First-principles data

dissociative ionization of gaseous BF2(OH2) into BF(OH2) + F⁺ + 2 e⁻ by electron impact | ωB97M-V//ωB97X-D3(BJ) (remark: not checked against measurements; a ligand is only loosely held, with no true bond) | reaction threshold energy from thermochemistry at 0 K 22.33 eV
the gas-phase reaction Se(vinyl)2 → SeH(vinyl) + C2H2 | transition-state theory on r²SCAN-D4//ωB97M-V (remark: not checked against measurements) | log10 of the high-pressure-limit unimolecular rate constant k∞ in s⁻¹ at 200 °C -19.8 | log10 of the high-pressure-limit unimolecular rate constant k∞ in s⁻¹ at 300 °C -13.9 | log10 of the high-pressure-limit unimolecular rate constant k∞ in s⁻¹ at 400 °C -9.7
the product complex of the gas-phase ligand exchange InCl3 + Al(CH3)3 → In(CH3)Cl2 + Al(CH3)2Cl, singlet | PW6B95-D3(BJ)//ωB97X-D3(BJ) (remark: not checked against measurements) | relative enthalpy at 298 K (vs. separated reactants) -196.0 kJ/mol
amorphous InGaZnO4 slab with an areal density of 6.9 OH per nm², etch step *In + *OH + HF(g) + NH3(g) → *In-F + H2O(g) + NH3(g) (HF turning OH into H2O, with NH3 as the proton's relay, with its F going to In), in-plane supercell area: 1.16 nm2 | HSE06-D3(BJ)//r²SCAN+rVV10 (remark: not checked against measurements; a better way to the gas may need less; one patch of a glass that a learned potential made; other bonds change too; the surface is metastable, as it has a lower form) | ΔE_des for both gaseous products 1.48 eV
(101)-oriented α-cristobalite SiO2 with surface concentrations of 2.4 × 10¹⁴ OSi(CH3)3/cm² and 2.4 × 10¹⁴ OH/cm², F atom (bonded to C of the surface; accepting an H bond from O) of reacted XeF2 (split into Xe (with no bond to the surface), F (on Si) and CH3F (with CH3 from the slab, with no bond to the surface)), coverage = 0.61/nm2 | r²SCAN on r²SCAN+rVV10 geometries (remark: one of several forms of this termination; other products may be lower) | Bader atomic charge q(F) in the electronic ground state -0.69 e | net Bader charge of the core-ionized fluorine atom, core-hole charge included 0.05 e | screening electrons gained by the adsorbate with the core hole (Bader count, which overstates charge transfer) 0.26
clean amorphous HfO2 surface, etch step HBr(g) → Br (on 1 Hf) + H (on 1 O) (HBr splitting its H-Br bond, starting over Hf and O), in-plane supercell area: 1.19 nm2 | r²SCAN+rVV10 (remark: not checked against measurements; no saddle was found; one patch of a glass that a learned potential made; the barrier from the intact adsorbed state is unknown) | ΔE‡ relative to the initial state 0.00 eV
0.25 ML Rh/fcc Rh(100) with random lattice-site occupation, 2 structures sampled and averaged, surface repeat unit of 116 Å² | LAK + Boltzmann transport (remark: the same calculation in r2SCAN missed its lab check) | 1 - p (0 for a specular surface) 0.790 | excess resistivity × film thickness per surface, thick-film limit 5.22 μΩ cm nm
H_i in a-Ga2O3, 180-atom supercell, sample 5 | hybrid DFT (HSE06) (remark: a learned potential made the glass; the activation energy is too high, to judge by measurements) | percolation barrier for migration, referenced to the deepest site, charge +1 1.41 eV